Calculated properties

Formula  Space group  Case  Functional  Remark  Result
the gas-phase oxidative addition Rh(EtCp)(CO) + NH3 → RhH(EtCp)(NH2)(CO)  -  -  r²SCAN-D4//ωB97X-D3(BJ)  the same calculation in ωB97M-V missed its lab check on activation energies  Δ‡H at 298 K (singlet PES, referenced to separated reactants) -23.0 kJ mol⁻¹
Nb-substituted orthorhombic Pca2_1 ZrO2 (Nb on 12.5% of cation sites) compensated by vacancies on 3.12% of cation sites  -  stress-free, one quasi-random Zr27Nb4O64 cell, single domain, axis 1 the long one and 3 along the polarization as counted from fluorite  r²SCAN+rVV10  not checked against measurements  stress-form piezoelectric constant (e33) -2.18 C/m²; stress-form piezoelectric constant (e31) -2.83 C/m²; stress-form piezoelectric constant (e32) -2.70 C/m²; stress-form piezoelectric constant (e15) -0.36 C/m²; stress-form piezoelectric constant (e24) 0.50 C/m²
the reaction cyclo[C(CCH)CCCHCH]* → CHCC(C)CHCHC* on Ir(211)  -  -  r²SCAN+rVV10//rev-vdW-DF2  the same calculation in rev-vdW-DF2 missed its lab check  energy barrier for the surface reaction from the adsorbed initial state 0.91 eV
low-density amorphous InGaZnO4 (5.53 g/cm³)  -  Ga atom (bonded to 4 O at 1.84 to 1.90 Å), defect-free, quenched sample 3  LAK on r²SCAN geometries  such values missed their lab check; a learned potential made the glass  gallium-71 quadrupolar coupling C_Q -15.9 MHz
isolated H⁰–B⁰ atom pair  -  lowest electronic state found, relative to the separate atoms  scalar-relativistic LDA  not checked against measurements  interaction energy at a separation of 0.05 Å 1126.9 eV; interaction energy at a separation of 0.07 Å 734.3 eV; interaction energy at a separation of 0.1 Å 453.3 eV; interaction energy at a separation of 0.125 Å 330.2 eV; interaction energy at a separation of 0.15 Å 252.7 eV; interaction energy at a separation of 0.2 Å 162.3 eV
gaseous InHF⁺  -  singlet, cation of: fluorohydridoindium  ωB97X-D3(BJ)  -  zero-point vibrational energy 0.232 eV
an O vacancy with added 2 H near the interface of amorphous Al2O3 on amorphous SiO2  -  1.2 Å into the amorphous Al2O3 from interface 1  hybrid DFT (HSE06)  one site in one model; the passivant doesn't stay bonded at the defect; includes a wider rearrangement of the stack; an unsure charge correction; this method missed its lab check  E_t − E_v (+4/+2), a-Al2O3 2.47 eV
C2H2(ads) → 2 CH(ads) on NbSi2(10-12) with Si termination  -  -  r²SCAN+rVV10//rev-vdW-DF2  the same calculation in rev-vdW-DF2 missed its lab check  energy barrier for the surface reaction from the adsorbed initial state 0.94 eV; energy of the activated complex relative to the reactant in the gas phase -2.01 eV
amorphous In-Ga-Zn-O (In:Ga:Zn = 1:1:2)  -  In atom (bonded to 6 O; 3.53 Å from the defect) at an O vacancy holding one H (charge +1; as H on metal; the missing O was bonded to 2 Ga and 1 Zn; nearest metals Ga at 1.7 Å, Ga at 1.9 Å, Zn at 2.0 Å, In at 3.2 Å and Zn at 3.4 Å)  LAK on r²SCAN geometries  such values missed their lab check, which had only other elements; a learned potential made the glass  ¹¹⁵In NMR quadrupolar coupling parameter C_Q 174 MHz
the gas-phase dissociative electron attachment e⁻ + Si(nPr)Cl3 → SiCl3 + nPr⁻  -  -  PBE0-D3(BJ)//ωB97X-D3(BJ)  not checked against measurements  thermochemical threshold at 0 K 3.91 eV
reaction H2* → 2 H* on Ni/Si-terminated NiSi(111) precovered with 2.6 Si per nm²  -  1.16 nm² cell  r²SCAN+rVV10//rev-vdW-DF2  not checked against measurements  Δ_rE for separately adsorbed species -0.83 eV
AlCl2F* on γ-TiAl(110) with Al termination  -  -  RPBE//rev-vdW-DF2  the same calculation in rev-vdW-DF2 missed its lab check  surface binding energy of the adsorbate, E_b (negative if bound) -1.40 eV; E_form using solid Al and HCl, HF and H2 gases as references -4.50 eV
amorphous SiO2 with 4.1 OH per 100 Å² of surface  -  reaction phenol → OPh* + H* (by O-H scission, opening one of the surface's Si-O bonds), 1.45 nm² cell  optB88-vdW//r²SCAN+rVV10  r2SCAN+rVV10 missed its lab check on barriers; a lower path may exist; one patch of a glass that a learned potential made; the adsorbed and transition states count from slightly different forms of the surface; the slab has a lower form  ΔE‡ (from the adsorbed state) 1.71 eV
NH2 adsorbed on Si-terminated ZrSi2(021) (axes c < a < b)  -  -  rev-vdW-DF2  -  closest N(ads)–Si(surf) contact 1.83 angstrom; closest N(ads)–Zr(surf) contact 2.36 angstrom; N–H bond length in the adsorbate 1.02 angstrom
w-aluminum nitride  -  C replacing Al (C(Al)), charge +2, spin 1/2, about Cs symmetry, nucleus: Al with 4 N at 1.87 to 1.90 Å, 1.9 Å from the atom with the most spin  DD-PBE0 on HSE06 geometries  -  ²⁷Al nuclear quadrupole coupling constant (NQCC) 5.43 MHz; Voronoi atomic spin population ρ 0.003 electrons
fragmentation of a free HfI molecule into Hf⁺ + I⁻ by inelastic electron scattering  -  -  PBE0-D3(BJ)//ωB97X-D3(BJ)  not checked against measurements; an atom's spin-orbit lowering may be too small  thermochemical threshold at 0 K 7.07 eV
zinc-blende cadmium sulfide  F-43m  Sn replacing S (Sn(S))  hybrid DFT (HSE06)  a further charge may be stable  maximum stable charge state 4 e; lowest stable net charge -1 e
SiFI_ads → SiF_ads + I_ads on silicon-terminated tetragonal WSi2(112)  -  -  harmonic transition-state theory on RPBE//rev-vdW-DF2  the surface itself rearranges; the saddle is mainly another motion than the bond's breaking  log10(k_rev/s⁻¹) at 300 °C, per site at unit coverages 8.9
isolated Cd⁰–Ba⁰ atom pair  -  lowest electronic state found, relative to the separate atoms  scalar-relativistic r²SCAN  not checked against measurements  interaction energy at a separation of 0.35 Å 9647.5 eV; interaction energy at a separation of 0.4 Å 6740.1 eV; interaction energy at a separation of 0.45 Å 4859.9 eV; interaction energy at a separation of 0.5 Å 3583.8 eV; interaction energy at a separation of 0.6 Å 2002.9 eV; interaction energy at a separation of 0.7 Å 1175.4 eV
Si-Ge bond oxidation in an aqueous medium with ClO⁻ as the oxidant (SiGe represented by a SiH2(GeH3)-GeH3 cluster)  -  3 further explicit waters, etchant at 1 mol/L, an alternative to the lowest path found, one-step oxidation  ωB97M-V/C-PCM//B3LYP-D4  this method missed its lab check; ωB97M-V's barriers for Ge and SiGe are far above those from measured etch rates  Gibbs free energy barrier at 25 °C (largest rise from the reactants or any preceding minimum) 61.6 kJ mol⁻¹
V_OH defect (one H inside an O vacancy) in a-In-Ga-Zn-O with In:Ga:Zn = 1:4:1  -  mean over sites, Fermi level at the conduction band minimum, against ½O2 and ½H2  hybrid DFT (HSE06)  a learned potential made the glass; not checked against measurements  E_f (q = +1) 3.61 eV
TiNCl adsorbed on N/Ti-terminated TiN(100)  -  -  rev-vdW-DF2  this method missed its lab check  E_form using solid Ti and HCl, NH3 and H2 gases as references -1.69 eV
β-Si3N4(0001) termination carrying 6.0 NH2 + 6.0 NH per nm²  -  C atom (in C9H21O3Ti; bonded to H, O and 2 C; one of 3 alike) of the adsorbed product of the step N-H* + Ti(OiPr)4 → N-Ti(OiPr)3* + iPrOH, coverage 0.67 per nm²  r²SCAN ΔSCF on r²SCAN+rVV10 geometries  not checked against measurements; the product may have lower forms  core-level C 1s binding-energy shift (relative to C bonded to H, O and 2 C in gaseous Ti(OiPr)4) -1.11 eV; initial-state part of the C 1s shift (relative to C bonded to H, O and 2 C in gaseous Ti(OiPr)4) -0.28 eV; final-state (screening) part of the C 1s shift (relative to C bonded to H, O and 2 C in gaseous Ti(OiPr)4) -0.83 eV
Si(100)-(2×1), with one H on each dimer atom  -  band of the Si-Si stretch of Si bonded to C, two Cl and Si (mixed with the symmetric Si-Cl stretch of Cl bonded to Si; motion of the slab's own bonds; one mode per cell) at the reacting site after the step Si-H* + Si(nPr)Cl3 → Si-Si(nPr)Cl2* + HCl, 1.2 nm² cell  r²SCAN+rVV10  not checked against measurements; this method's intensities are noisy on Si and Ge, and weak ones by twofold or more; the product may have lower forms  per-cell infrared absorption intensity for light polarized normal to the surface 0.5 km/mol
monoclinic ZrO2  P21/c  Li on Zr's site, net spin 1 μB at charge 0 and 0 μB at charge -1  HISS  -  mass-weighted lattice relaxation ΔQ between the 0 and -1 charge states 2.96 amu^½ Å; maximum displacement of any atom between the q = 0 and q = -1 geometries 0.31 angstrom
wurtzite gallium nitride  P63mc  pair made of B replacing Ga and the N self-interstitial (B(Ga)–N(i)), charge 0, spin 1/2, about Cs symmetry  hybrid DFT (HSE06)  -  spin population summed over all B atoms 0.00 electrons; spin population summed over all Ga atoms 0.05 electrons; spin population summed over all N atoms 0.95 electrons
zinc-blende gallium arsenide  F-43m  pair made of H in an interstitial position and H in an interstitial position (H(i)–H(i)), charge 0, Cs but nearly D2d symmetry, local vibrational mode: the 2nd highest of 4, mainly a rattling of the whole H2 molecule  DFT (r2SCAN)  -  harmonic vibrational frequency 712 cm-1; harmonic frequency calculated in the 64-atom host supercell with one k-point 712 cm-1; harmonic frequency with both H atoms of the defect replaced by D 506 cm-1
ZrI4 on unpassivated, bare Cu(111)  -  coverage 1.14 per nm², intact  r²SCAN+rVV10  -  surface deformation energy 0.25 eV; adsorbate strain energy (distortion/interaction analysis) 2.48 eV; interaction energy of the deformed adsorbate and surface -5.74 eV; nonlocal correlation contribution to the adsorption energy (dispersion) -1.10 eV; change in zero-point energy upon adsorption 0.00 eV; highest harmonic vibrational frequency of the adsorbate 284 cm-1
the gas-phase protolysis MoF5 + HI → MoF4I + HF  -  -  r²SCAN-D4//ωB97X-D3(BJ)  the same calculation in ωB97M-V missed its lab check on transition metals' reaction enthalpies  ΔH_r(T = 298 K) -4.8 kJ mol⁻¹
amorphous ternary oxide containing indium and gallium in a mole ratio of 2 to 1  -  In atom (bonded to 6 O; 3.58 Å from the defect) at interstitial H (charge +1; as a hydroxyl; nearest metals In at 2.6 Å, In at 2.6 Å, In at 2.9 Å, In at 3.2 Å and Ga at 3.4 Å)  LAK on r²SCAN geometries  such values missed their lab check, which had only other elements; a learned potential made the glass  ¹¹⁵In NMR quadrupolar coupling parameter C_Q -314 MHz
lone Sc atom on a substrate-free h-BN monolayer having a single vacancy at an B site  -  at the transition state for passing through  r²SCAN+rVV10  -  deformation energy, E_def, of the 2D sheet 1.54 eV
F adatom at the Se surface of suspended single-layer Janus 2H-MoSSe  -  -  hybrid DFT (HSE06)  such sites, shapes and spins missed their lab check  F atom height h relative to the outer atomic plane of the sheet at charge 0 1.74 angstrom; q_Bader(F), charge state 0 -0.60 e; net magnetic moment from spin at q = -1 0.0 μ_B; nearest-neighbor distance of the F atom (to Se) in the -1 charge state 2.52 angstrom; F atom height h relative to the outer atomic plane of the sheet at charge -1 1.73 angstrom; q_Bader(F), charge state -1 -0.78 e